According to r2SCAN+rVV10 with HSE06 band edges, an As-site vacancy in Ge₂As₂Se₅ (P3̄m1, #164) (in the growth limit that most favours this defect) (remark: By its imaginary polar vibration the perfect crystal would distort at 0 K, and these numbers are for the undistorted form; Its formation energy is below zero at every Fermi level, so either the crystal takes up this defect in bulk, or a competing phase that would limit it isn't listed) has a formation energy with the Fermi level at midgap of -1.60 eV. At the r2SCAN meta-GGA level, the (001) surface of La9AlSn2 (P4/mmm) (ending in 2 La over LaSn, 2 La and LaAl) shows a workfunction of 3.34 eV. At the HSE06 hybrid DFT level, In on Sn's site next to a vacancy of O in rutile SnO2 (P42/mnm) (remark: shallow levels aren't counted) shows a sole stable charge state q of 1 e. According to HSE06 hybrid DFT, Hf migration by the interstitial mechanism in SiC (P63mc) (4H, charge +4) has an Em in the (0 0 1) plane of 2.26 eV. At the r2SCAN with HSE06 band edges level, a Fe dopant on a Hf site in Hf₂ON₂ (P1, #1) (site 1a: 0.04 0.25 0.78) (remark: further charges may be stable) shows an unpaired electron number in the q = +1 state of 3, an unpaired electron number in the q = 0 state of 4, an unpaired electron number in the q = -1 state of 5 and an unpaired electron number in the q = -2 state of 4. At the r2SCAN with HSE06 band edges level, H in an interstitial position in Ru₂HfSi (Fm3̄m, #225) (in the growth limit that most favours this defect) shows a formation energy with the Fermi level at midgap of 2.23 eV. According to r2SCAN+rVV10, MnSe2 (P-3m1) has a monolayer thickness excluding van der Waals radii of 2.80 Å, a lattice strain on going from bulk to free-standing monolayer of -1.2 %, a bulk layer spacing d of 5.64 Å and a closest interlayer contact distance of 3.53 Å. According to r2SCAN meta-GGA, the (041) surface of Cs2LiVO4 (Cmc21) (ending in Cs over CsO, O and V, from the bulk band edges) has an E_vac − E_CBM of -0.17 eV. According to r2SCAN on a learned potential's paths, Al vacancy hopping in Sr₃YAl₈ (R3m, #160) (path: the easiest) has a migration energy of 1.19 eV. At the r2SCAN with HSE06 band edges level, a F dopant on a Se site in Cu₆Zn₃Sn₃Se₄S₈ (Cm, #8) (at (0.22, 0, 0.42) on Wyckoff site 2a, growth optimized to form this defect) (remark: further charges may be stable) shows an E_f(q = +1, EF = E_VBM) of 0.65 eV, an E_f(q = 0, EF = E_VBM) of 1.41 eV and an E_f(q = -1, EF = E_VBM) of 2.03 eV. According to r2SCAN+rVV10, MgCd2ZnTe4 (I-4) has a volume per atom of 32.5 Å3/atom. At the r2SCAN meta-GGA level, the (011) surface of Sr3Al2Ge2 (Immm) (ending in half a plane of Sr over Sr and Ge) shows a workfunction of 2.67 eV. At the r2SCAN+rVV10 level, the (110) surface of LaCrSb3 (Pbcm) (ending in La over Sb, 2 Sb, Sb and LaSb and, on the other side, ending in Sb over Sb and La) shows a γ_avg of 0.85 J/m2 and a mean direction-averaged surface stress (tensile positive) of 1.0 N/m. At the DD-RSH-CAM level, a Zr dopant on an Y site in delafossite YCuO₂ (R3̄m, #166) shows a transition level ε(+1/−1) measured from the VBM of 3.90 eV and a transition level ε(+1/−1) measured down from the CBM of 1.10 eV. At the r2SCAN meta-GGA level, a (111)-oriented surface of CsCl-type TbZn (outermost layer Zn, subsurface Tb) shows a workfunction of 3.71 eV. At the r2SCAN meta-GGA level, a (213̄0)-oriented surface of Nb₃Se₄ (P6₃/m, #176) (outermost layer Nb, subsurface Se, a half layer of Se, Se, Nb, Nb, Se and Nb) shows a workfunction of 3.67 eV. At the r2SCAN with HSE06 band edges level, an O-site vacancy in LaTa₃O₉ (P2₁/m, #11) (2e site, x = 0.08, y = 0.25, z = 0.99, in the growth limit that most favours the defect) (remark: further charges may be stable; By its imaginary polar vibration the perfect crystal would distort at 0 K, and these numbers are for the undistorted form) shows a formation energy with the Fermi level at midgap of -2.58 eV. According to r2SCAN with HSE06 band edges, a F dopant on an O site in barium indium niobate (Fm3̄m, #225) (remark: further charges may be stable) has an unpaired electron number in the q = +1 state of 0.00 and an unpaired electron number in the q = 0 state of 1. According to r2SCAN with HSE06 band edges, H in an interstitial position in BaSn(PO₄)₂ (C2/m, #12) has an emission bandwidth at 300 K for hole capture by a center of charge -1 of 0.82 eV. At the r2SCAN meta-GGA level, a neutral Pd-site vacancy in Sc₄PdAg₃ (P4/mmm, #123) (at the Pd-rich extreme) shows a ΔEf of 2.40 eV. At the r2SCAN meta-GGA level, a random alloy of Nb0.5Cr0.5Si2 (P6222) shows an avg. NN spacing (Nb–Si) of 2.65 Å and an avg. NN spacing (Cr–Si) of 2.58 Å. At the r2SCAN with HSE06 band edges level, S on O's site in Al2O3 (Pbcn) (site 8d at 0.15 0.39 0.4, in the growth that favours it most) (remark: further charges may be stable) shows a formation energy with the Fermi level at midgap of 3.41 eV. According to r2SCAN+rVV10 with HSE06 band edges, a Te-site vacancy in Bi₆SiTe₁₀ (R3̄m, #166) (Wyck. 6c, x/a = 0, y/b = 0, z/c = 0.18) (remark: further charges may be stable; By its imaginary polar vibration the perfect crystal would distort at 0 K, and these numbers are for the undistorted form) has a ZPL position for electron capture by a center of charge +1 of 0.70 eV, a dFC (electron capture, initial charge state +1) of 0.25 eV, an average phonon energy for electron capture in charge state +1 of 10 meV, a lower bound to the Huang-Rhys S factor for electron capture at a centre in charge state +1 of 24.7, a classical barrier for nonradiative electron capture in the +1 charge state of 0.20 eV and a vertical emission energy for radiative electron capture by the +1 state of 0.45 eV. According to r2SCAN+rVV10, the (001) surface of AgGeSeS2 (C2/m) (ending in S over Ge) has a cleavage energy of 18.5 meV/Å^2 and a directionally averaged tensile surface stress of 0.1 N/m. At the HSE06 hybrid DFT level, the (111) surface of Rb2KFeF6 (Fm-3m) (ending in half a plane of K over Rb, from the bulk band edges) shows an E_vac − E_CBM of 0.88 eV. At the r2SCAN meta-GGA level, a (011̄2)-oriented surface of TlBe₂(BO₃)F₂ (R32, #155) (outermost layer F, subsurface Be, from the bulk band edges) shows an E_vac − E_CBM of 1.56 eV. At the r2SCAN meta-GGA level, a random mixed crystal of Co₀.₂₅Mn₀.₇₅B (Pnma, #62) shows a mixing energy of 34.2 meV per atom, a symmetric Margules parameter W of 0.364 eV per shared site, a net spin magnetization of 0.86 μB/atom, a ρ of 6.78 g/cm^3 and a V/V_Vegard − 1 of 0.5 %. At the r2SCAN meta-GGA level, Zr₃SiO₈ (I4̄2m, #121) shows a calculated VBM–CBM gap of 4.53 eV. According to r2SCAN with HSE06 band edges, an O-site vacancy in orthorhombic cesium sulfate (Wyck. 4c, x/a = 0.44, y/b = 0.25, z/c = 0.59) (remark: further charges may be stable; From another starting structure this defect rearranged the whole cell, so a lower form exists, its energies are upper limits, and its levels may be wrong) has a ZPL position for electron capture by a center of charge +1 of 5.17 eV, a dFC (electron capture, initial charge state +1) of 1.70 eV, an average phonon energy for electron capture in charge state +1 of 88 meV, a classical barrier for nonradiative electron capture in the +1 charge state of 1.77 eV, a vertical emission energy for radiative electron capture by the +1 state of 3.47 eV and an emission linewidth at 300 K for electron capture by the +1 charge state of 0.94 eV. At the r2SCAN with HSE06 band edges level, Cl on S's site in pyrite-type CdS2 (Pa-3) (remark: further charges may be stable) shows a ZPL position for electron capture by a center of charge 0 of 1.61 eV, a dFC (electron capture, initial charge state 0) of 0.63 eV, an average phonon energy for electron capture in charge state 0 of 26 meV, a lower bound to the Huang-Rhys S factor for electron capture at a centre in charge state 0 of 24.0, a classical barrier for nonradiative electron capture in the 0 charge state of 0.39 eV and a vertical emission energy for radiative electron capture by the 0 state of 0.99 eV. At the r2SCAN meta-GGA level, a (100)-oriented surface of B1 sodium hydride (outermost layer NaH, subsurface NaH) shows a surface energy σ of 0.25 J/m2. According to r2SCAN meta-GGA, a (100)-oriented surface of Ti₅GeSb₂ (I4/mcm, #140) (outermost layer Ti, subsurface Sb) has a directionally averaged tensile surface stress of 1.4 N/m.